First-principles data

SevenNet-0 (machine-learned potential) predicts that Ti4Cd3 in P6/mmm has a formation energy of 0.11 eV/atom.